Calculated properties

| Crystal | Case | Functional | Remark | Lowest-energy removal cost among the sites examined, any ligands taken off the surface [eV] |
|---|---|---|---|---|
| initially bare Si0.5Ge0.5(100)-p(2×2) with buckled dimers after adsorption of 19.6 O per nm² | removal of one surface atom as Si(g), 1.23 nm² supercell | RPBE//r²SCAN+rVV10 | not checked against measurements; a rebuilt layer, which a real surface needn't reach; an upper bound; one random arrangement of the alloy | 7.33 |